DFT results

## amorphous indium gallium zinc oxide with an atomic ratio of In:Ga:Zn = 3:2:1, O atom (bonded to 3 Ga; 2.99 Å from the defect) at an O vacancy holding one H (charge -1; as H on metal; the missing O was bonded to 2 In and 1 Ga; nearest metals Ga at 1.7 Å, In at 1.8 Å, In at 2.2 Å, Ga at 3.1 Å and Ga at 3.4 Å)
HSE06 on r2SCAN geometries results
remark: such values missed their lab check; a learned potential made the glass; it may ionize in a larger cell; metals trap two of the electrons, and in HSE06 such forms are almost never as stable as charge +1
¹⁷O quadrupole coupling C_Q (eQV_zz/h): 5.16 MHz

## (100)-oriented β-ZrF4 surface, reaction Zr(tfac)4* → Zr vacancy + Zr(tfac)4(g) (tfac = trifluoroacetylacetonate) at a top Zr atom (originally bonded to 6 F), A = 1.54 nm² per surface cell
RPBE//r2SCAN+rVV10 results
remark: not checked against measurements; a state may be metastable; crowded by its periodic images
desorption energy of the etching product: -2.99 eV

## the gas-phase ligand exchange Sn(CH3)4 + AlCl3 → Sn(CH3)3Cl + Al(CH3)Cl2
r2SCAN-D4//ωB97X-D3(BJ) results
remark: not checked against measurements
298 K reaction enthalpy: 6.6 kJ/mol

## an intermediate of the gas-phase ligand exchange VOCl3 + AlI3 → VOCl2I + AlClI2, singlet, with both the old and the new bonds
PBE0-D3(BJ)//ωB97X-D3(BJ) results
remark: not checked against measurements
enthalpy relative to the separated reactants at 298 K: -45.6 kJ/mol

## bare monoclinic HfO2(-111), surface Hf atom (bonded to 6 O, and to C of the adsorbate; 0.9 Å below the adsorbate-free surface's top heavy atom; one of 2 alike) beside the adsorbed product of the step CCTBA → CO* + C11H10Co2O5* (CCTBA dissociates at its Co-C bond), coverage 0.76 per nm²
r2SCAN+rVV10 results
remark: the product may have lower forms
shortest Hf-O bond distance: 2.01 Å
longest Hf–O bond length: 2.27 Å
Hf–C(ads) bond length: 2.82 Å

## threefold-coordinated As atom (two Ga neighbors, one Al neighbor, one dangling bond) near the Al2O3/As-terminated GaAs(001) interface, 1.0 Å into the GaAs from interface 2, the lower As-terminated (001) face of GaAs against Al2O3, total charge +1, reaction: among the atoms of As-H, a step that breaks As-H and forms As-H and As-As
DFT (r2SCAN) results
remark: one path at one site in one model; a more direct path may be much lower; only H's modes are counted; not checked against measurements
ZPE correction to the forward barrier (H): -0.064 eV
ZPE correction to Ea,fwd with D in place of H: -0.045 eV
ZPE correction to the reverse activation energy (H): -0.115 eV
zero-point shift of the backward barrier, ²H: -0.082 eV
ZPE correction to ΔE_rxn with ordinary hydrogen (protium): 0.051 eV
ZPE correction to the reaction energy (D): 0.036 eV

## Zn(C2H5)* + WOF4* → Zn(C2H5)F* + WOF3* on W(110)
optB88-vdW//rev-vdW-DF2 results
remark: this method puts whole depositions too far uphill; an adsorbate has partly split
ΔrE for separately adsorbed species: -0.61 eV

## zincblende SiGe, Si monovacancy complexed with Sb replacing Si (V_Si–Sb_Si), ordered alloy, total magnetic moment 0 μB for q = +1 and 1 μB for q = 0
HISS results
remark: the same atoms are lower as another defect; the spin is unsure; this method missed its lab check
(+/0) charge transition level above the VBM: 0.39 eV
(+/0) charge transition level below the CBM: 0.97 eV

## aqueous cleavage of the Si-O bond of Si(OH)2-O in the ring Si(OH)2O(SiH2O) (a cluster model of strained SiO2) by HO2⁻ (keeping its O-O bond), 3 extra explicit H2O, [etchant] = 1 M, associative pathway
PBE0-D3(BJ)/SMD//B3LYP-D4 results
remark: this method missed its lab check
ΔG(separated reactants → reactant complex) at 25 °C: -28.0 kJ/mol
Gibbs energy of activation Δ‡G for TS1 measured from the isolated reactants (formation of the Si-O bond, 25 °C): 9.7 kJ/mol
Gibbs free energy of the intermediate (adduct) relative to the separated reactants at 25 °C: -44.4 kJ/mol
Gibbs free energy of TS2 (Si–O bond cleavage) relative to the separated reactants at 25 °C: -39.4 kJ/mol
G_rel of the product complex (25 °C, reference: infinitely separated reactants): -97.0 kJ/mol

## wurtzite AlN (#186), Sc replacing Al complexed with O replacing N (Sc_Al–O_N), charge 0, spin 1/2, about C1 symmetry, nucleus: N with 4 Al at 1.87 to 1.90 Å, 3.57 Å from the atom with the most spin
PBEsol on HSE06 geometries results
remark: the sign means little, as η is near 1
e²Qq/h (¹⁴N): -0.16 MHz

## SiC (#216), (1 0 0)-oriented surface, Si termination, Si site 2.19 Å deeper than the outermost atom, 19.6 Å slab with C-terminated back face, cleaved at a 1.09 Å interplanar gap, geometry optimized with 1×1 periodicity
DFT (r2SCAN) results
remark: may depend on the slab's thickness
vertical shift from the bulk lattice site (positive towards the vacuum): 0.00 Å
in-plane displacement from the bulk position: 0.00 Å
partial charge from Bader analysis: 2.75 e
closest Si-C contact: 1.883 Å

## amorphous In-Zn-O with In:Zn = 5:1, O atom (bonded to 3 In and 1 Zn; 3.69 Å from the defect) at an O vacancy (charge 0; the missing O was bonded to 3 In; nearest metals In at 1.5 Å, In at 1.9 Å, In at 2.7 Å, In at 2.8 Å and Zn at 2.9 Å)
LAK on r2SCAN geometries results
remark: such values missed their lab check; a learned potential made the glass; the sign means little, as η is near 1
¹⁷O quadrupole coupling C_Q (eQV_zz/h): 2.04 MHz

## amorphous indium gallium zinc oxide with an atomic ratio of In:Ga:Zn = 1:4:1, Ga atom (bonded to 4 O; 3.48 Å from the defect) at an O vacancy (charge 0; the missing O was bonded to 1 In and 2 Ga; nearest metals Ga at 1.8 Å, In at 1.8 Å, Ga at 2.6 Å, Ga at 3.3 Å and Ga at 3.3 Å)
HSE06 on r2SCAN geometries results
remark: such values missed their lab check; a learned potential made the glass
⁷¹Ga quadrupole coupling constant (C_Q): 14.4 MHz

## Ge(100)-(2×1), with one H on each dimer atom, Si atom (in C4H13N2Si; bonded to H and 2 N, and to Ge of the surface) of the adsorbed product of the step Ge-H* + SiH(NMe2)3 → Ge-SiH(NMe2)2* + HNMe2, coverage 0.78 per nm²
r2SCAN on r2SCAN+rVV10 geometries results
remark: the product may have lower forms
ground-state Bader charge of Si: 2.45 e
QTAIM charge of Si in the presence of the core hole, including the hole's charge: 1.83 e
Bader electrons gained by the adsorbate upon core-hole creation (overestimates the charge transfer): 0.76

## In-N bond breaking by HBr(aq) in InN modeled as an In(OH)2(H2O)-NH2 cluster, microsolvated by 3 additional H2O, c(preassociated etchant) = 1 mol/L, entering ligand first adds to the metal center
PBE0-D3(BJ)/SMD//B3LYP-D4 results
remark: this method missed its lab check; the metal has fewer neighbors than in many solids, so may react far more easily than its film; the metal may hold too few waters; ωB97M-V's barriers on metals are below measured ones
effective activation Gibbs energy at 25 °C (maximum rise above the lowest preceding minimum, reactants included): 45.1 kJ/mol

## orthorhombic Sb2S3, W replacing Sb (W_Sb), substitutional on Wyckoff site 4c, surrounded by 5 sulfur atoms at a mean 2.70 Å, atoms taken from and returned to the pure elements
hybrid DFT (HSE06) results
remark: a hybrid suits this metal reservoir poorly; not checked against measurements
formation energy at the VBM for charge state -2: 3.58 eV

## bare m-ZrO2(-111) surface, Ta atom (bonded to 5 N, and to O of the surface) of intact adsorbed Ta(NMe2)5, coverage 0.75 × 10¹⁴ cm⁻²
r2SCAN ΔSCF on r2SCAN+rVV10 geometries results
remark: its lab check passed, but had no case like this; partly dissociated, with a bond stretched by over 18%; its calibration, in a metal, may not carry over; less sure for a transition metal in a compound
Ta 4f7/2 core ionization energy (relative to the vacuum level of the surface with no adsorbate, calibrated using one experimental peak): 30.22 eV

## elementary reaction Si2H6* → SiH3SiH2* + H* on the Si-terminated (111) surface of C54-phase TiSi2 at a preadsorbed F coverage of 15.4 nm⁻², lateral cell area: 1.36 nm²
harmonic transition-state theory on RPBE//rev-vdW-DF2 results
remark: the surface itself rearranges; the layer rearranges into a lower form than its reference; it may split as it lands; the layer has a lower arrangement that the search missed; counts from the reactant's rearranged layer; the top may be too high, as its layer is in a higher form than the reactant's; may include a further rebuilding of the surface; the reactant is unbound in this method, so this means little
base-10 logarithm of the forward reaction rate constant in s⁻¹ at 200 °C: -12.5
base-10 logarithm of the forward reaction rate constant in s⁻¹ at 300 °C: -8.4
base-10 logarithm of the forward reaction rate constant in s⁻¹ at 400 °C: -5.5

## a-SiOCN containing 11 at.% H (Si40O40N18C10H14 cell), reaction Si-C + HBr → Si-Br + H-C of one molecule with one Si-C bond, at one 2.03 Å bond picked for a low transition state, with the attacked Si bonded to 1 O, 1 N and 2 C, and the leaving C to 4 Si at angles of 99°, 115° and 116° to the bond, in the product
r2SCAN+rVV10 results
remark: the glass is a bond-switching model
q_Bader(attacked Si): 2.87 e
net Bader charge on the departing C: -2.17 e
Bader charge on the Br atom of the molecule: -0.64 e
partial charge (Bader) on the transferred H: 0.07 e

## reconstructed fluorinated h-La2O3(0001) with F, after substitution of 5.0 O nm⁻² by 2 F apiece, A = 1.20 nm² per surface cell
r2SCAN+rVV10 results
remark: from a provisional projection
avg. F-La ICOHP (added F bonded to 3 La, ≥1 of them over 0.6 Å above it): -2.76 eV
average ICOBI-derived bond order between added F and its bonded La neighbors (3 in all, at least one more than 0.6 Å above it): 0.30

## wurtzite BeO (#186), migration of the Ca_Be–V_Be pair, path: the lowest for long-range travel within one plane, charge -2
DFT-PBEsol results
remark: not checked against measurements
activation energy for migration: 2.04 eV

## amorphous In-Ga-Zn oxide (In:Ga:Zn = 5:1:3), O atom (bonded to 3 Zn; to 1 In and 3 Zn without the defect; 2.00 Å from the defect) at interstitial H (charge -1; as a hydroxyl; nearest metals Zn at 2.4 Å, Zn at 2.5 Å, In at 2.7 Å, In at 3.0 Å and Zn at 3.1 Å)
HSE06 on r2SCAN geometries results
remark: such values missed their lab check; a learned potential made the glass; it may ionize in a larger cell; metals trap two of the electrons, and in HSE06 such forms are almost never as stable as charge +1
¹⁷O quadrupole coupling C_Q (eQV_zz/h): 4.07 MHz

## diamond cubic Si (#227), S on a lattice site (S_Si), zero net charge
r2SCAN + T-matrix and Boltzmann transport results
remark: this method missed its lab check; rough, as its electronic state depends on the k-points; sensitive to a small gap between the defect's levels
phononic thermal conductivity at room temperature with 1 × 10¹⁷ defects per cubic centimeter: 164 W/(m·K)
phonon heat conductivity for 1 × 10¹⁸ defects per cubic centimetre at room temperature: 156 W/(m·K)
phonon contribution to the thermal conductivity at room temperature with 1 × 10¹⁹ defects per cm³: 121 W/(m·K)
κL at room temperature with 1 × 10²⁰ defects/cm³: 58.4 W/(m·K)

## amorphous Al2O3 with 7.2×10¹⁴ F atoms/cm², ligand transfer F* + Al(C2H5)3 → C2H5* + AlF(C2H5)2, which hands C2H5 to a top Al atom (originally bonded to 2 O and 2 F), A = 1.11 nm² per surface cell
HSE06-D3(BJ)//r2SCAN+rVV10 results
remark: not checked against measurements; one patch of a glass that a learned potential made; the surface is metastable, as it has a lower form
binding energy of the reactant on the surface before reaction (negative if bound): -1.88 eV
reaction energy ΔE = E(separated products) − E(separated reactants): -0.34 eV
reaction energy before product desorption, relative to the separated reactants: -1.39 eV
desorption energy of the gaseous reaction product: 1.05 eV